Calculated properties

Compound  Space group  Case  Method  Remark  Result
molybdenum silicide MoSi₂  I4/mmm  Hf diffusing by the vacancy mechanism, replacing molybdenum, with a molybdenum-site vacancy as its partner  PBEsol on r²SCAN geometries  not checked against measurements; an upper bound; activation energies built on it missed their lab check  barrier to migration parallel to the (001) plane 6.01 eV; upper bound on the migration barrier for three-dimensional diffusion 8.90 eV; highest transition-state energy among the impurity hops, referenced to the ground-state impurity–vacancy complex 4.11 eV
uncharged 180° domain wall in the SnS-prototype SiS monolayer  -  starting wall site a row with the metal on the upper side, wall density two per 10 cells  DFT (LDA)  not checked against measurements; the wall may be at a saddle, and functionals differ widely  wall line energy γ_DW (negative values indicate a preference for stripes) 257.68 meV/Å; DW width, steepest-gradient estimate between rows 3.9 Å; ratio of the peak polar displacement between domain walls to that of the monodomain layer 1.06
amorphous InGaO_x (In/Ga = 1/2)  -  Ga atom (bonded to 4 O at 1.84 to 1.89 Å) (the lower in coupling of 2 such), pristine structure from quench run 4  r²SCAN with semicore states  such values missed their lab check; a learned potential made the glass  quadrupole interaction constant C_Q of the ⁷¹Ga nucleus -9.1 MHz
AlF₃* on Al-terminated NiAl(100)  -  -  optB88-vdW//rev-vdW-DF2  the same calculation in rev-vdW-DF2 missed its lab check on binding energies  harmonic Gibbs free energy of adsorption at 10 Pa and 200 °C -1.53 eV; harmonic Gibbs free energy of adsorption at 10 Pa and 300 °C -1.28 eV; harmonic Gibbs free energy of adsorption at 10 Pa and 400 °C -1.03 eV
bare Ir(111) surface  -  band of the C-H stretch of CH3 bonded to C (the higher in wavenumber of 2 such; one mode per cell) at the reacting site after the step Pt(MeCp)Me3 → Pt(MeCp)Me2* + Me*, in-plane cell area of 1.0 nm²  r²SCAN+rVV10  other bonds also changed, which the equation doesn't show; the product may have lower forms  average length of the bonds undergoing the stretching vibration 1.093 Å; Cartesian force constant of the bonded pair projected onto the bond axis 29.9 eV/Å²
gaseous NbO  -  name: niobium monoxide  binary-encounter-Bethe (BEB) theory on G0W0 levels//ωB97X-D3(BJ)  not checked against measurements  k_ion (Maxwellian electrons, k_BT = 2 eV) 1.1e-15 m³/s; k_ion (Maxwellian electrons, k_BT = 3 eV) 5.3e-15 m³/s; k_ion (Maxwellian electrons, k_BT = 5 eV) 2.2e-14 m³/s; k_ion (Maxwellian electrons, k_BT = 10 eV) 7.8e-14 m³/s
HCO adsorbed on Mo(110) precovered with 1.1 PhMe per nm²  -  1.75 nm² cell  r²SCAN+rVV10//rev-vdW-DF2  the same calculation in rev-vdW-DF2 missed its lab check on clean surfaces; the clean surface's cell may differ in width  shift in adsorption energy vs. the clean surface (positive if weaker) -0.02 eV
m-ZrO₂(-111) surface, adsorbate-free  -  reaction SiH3(NiPr2) → SiH3* + NiPr2* (dissociative adsorption), in-plane supercell area of 1.33 nm²  HSE06-D3(BJ)//r²SCAN+rVV10  not checked against measurements  E_ads before reaction (negative = bound) -1.57 eV; product energy relative to the isolated reactants -1.67 eV; ΔE from isolated reactants to the product in its lowest-energy configuration found -1.77 eV
amorphous In-Zn oxide (In:Zn = 2:1)  -  In atom (bonded to 5 O at 2.08 to 2.29 Å), defect-free, quenched sample 4  LAK on r²SCAN geometries  such values missed their lab check, which had only other elements; a learned potential made the glass  C_Q(¹¹⁵In) -276 MHz
the reaction Ta(CH3)2(NH)* → Ta(CH3)2* + NH* on N-terminated ε-TaN(10-11)  -  -  optB88-vdW//rev-vdW-DF2  this method puts whole depositions too far uphill  energy of reaction with all species adsorbed separately 0.51 eV
initially clean monoclinic HfO₂(-111) with 6.9 S per nm² substituted for O  -  recoil ejection of Hf from the surface, kick along the outward normal to the Hf atom, which has 5 Hf-S bonds to the surface and lies 1.21 Å below the highest atom, 1.31 nm² cell at 0 K, one trajectory after a recoil of 16.09 eV, the departing fragment being the kicked atoms with any ligands that hung on them, less any that have broken away  r²SCAN molecular dynamics  -  height of the departing fragment above its starting position at 13.99 fs 0.57 Å; height of the departing fragment above its starting position at 25.63 fs 1.02 Å; height of the departing fragment above its starting position at 40.42 fs 1.56 Å; height of the departing fragment above its starting position at 53.45 fs 2.00 Å; height of the departing fragment above its starting position at 70.38 fs 2.54 Å; height of the departing fragment above its starting position at 88.38 fs 3.04 Å
gaseous Ru(C6H6)(C4H6)  -  name: (benzene)(butadiene)ruthenium  G0W0@ωB97X-D3(BJ)//ωB97X-D3(BJ)  not checked against measurements  E_B of occupied level 1 (numbered from the HOMO, degenerate levels grouped) 6.9 eV; E_B of occupied level 2 (numbered from the HOMO, degenerate levels grouped) 7.3 eV; E_B of occupied level 3 (numbered from the HOMO, degenerate levels grouped) 7.8 eV; E_B of occupied level 4 (numbered from the HOMO, degenerate levels grouped) 8.1 eV; E_B of occupied level 5 (numbered from the HOMO, degenerate levels grouped) 8.8 eV; E_B of occupied level 6 (numbered from the HOMO, degenerate levels grouped) 10.6 eV
wurtzite AlN co-doped with Be (16.7% of cation sites) and Si (16.7% of cation sites)  -  relaxed lattice parameters and positions (zero stress), one Al₃₂Be₈Si₈N₄₈ SQS, no configurational averaging  HSE06 on r²SCAN+rVV10 geometries  this method missed its lab check  computed energy band gap (counting any defect levels) 5.2 eV
adsorbed RuO₄ on Ru(0001) with preadsorbed CO at 5.9 per nm²  -  in-plane cell area 1.02 nm²  rev-vdW-DF2  this method missed its lab check on clean surfaces; an adsorbed state may be short-lived; it may split as it lands; a ligand has nearly left the adsorbed molecule  shift in adsorption energy vs. the clean surface (positive if weaker) 0.63 eV
regular (non-defect) O atom near the interface of an amorphous Al₂O₃ overlayer on SnO(001)  -  2.6 Å into the amorphous Al2O3 from interface 2, total charge +1, reaction: O-H → H on another O, sought towards the channel's middle  r²SCAN+rVV10 + harmonic transition-state theory  one path at one site in one model; only H's modes are counted, with one too many at the saddle; no tunnelling; not checked against measurements  ratio of reverse rate constants for H and D, k_r(H)/k_r(D), at 125 °C 1.9; ratio of reverse rate constants for H and D, k_r(H)/k_r(D), at 400 °C 1.4
Si₂N₂O  Cmc2₁  Ni substituting for Si (NiSi), total magnetization (μB): 3 for q = -1, 2 for q = -2  DFT-r2SCAN  such energies were too low in their lab check  E_em for electron capture at q = -1 (vertical, if radiative) 1.78 eV; vertical optical ionization energy, electron to the conduction band, initial charge state -2 3.37 eV; E_em^vert (h⁺ capture, initial q = -2) 2.26 eV; vertical photoionization energy for hole emission from charge state -1 3.85 eV